Crystal  Symmetry  Functional  Static k value  measured
Rb2SnBr2Cl2  I4/mmm  r²SCAN+rVV10  27  -
Na<sub>3</sub>AuSe<sub>2</sub>  R-3c  r²SCAN+rVV10  8  -
NaV<sub>2</sub>ReO<sub>9</sub>  P4/n  DFT-r2SCAN  18  -
KNaAu<sub>2</sub>Te<sub>2</sub>  Ibam  DFT-r2SCAN  9  -
Cs<sub>3</sub>Nb(O<sub>2</sub>)<sub>4</sub>  I-42m  DFT-r2SCAN  8  -
β-Na2S2  P63/mmc  DFT-r2SCAN  7  -
KCuO<sub>2</sub> (potassium cuprate(III))  Cmcm  DFT-HSE06  6  -
CaZnAsH  P3m1  DFT-r2SCAN  19  -
Cs2GeF6  Fm-3m  DFT-HSE06  6  -
CsBeP  C2/m  DFT-r2SCAN  9  -
LaBiO<sub>2</sub>Te  I4<sub>1</sub>/amd  r²SCAN+rVV10  36  -
NdTiNbO<sub>6</sub>  Pna2<sub>1</sub>  DFT-r2SCAN  110  NdTiNbO6 (aeschynite, Pnma): static permittivity = 52 (ceramic, at microwave frequency)
BaAgP  P63/mmc  r²SCAN+rVV10  21  -
InOBr (indium oxybromide)  Pmmn  r²SCAN+rVV10  8  -
SrBiO<sub>3</sub>  R3  DFT-r2SCAN  28  -
KSbO3  R-3  DFT-r2SCAN  7  -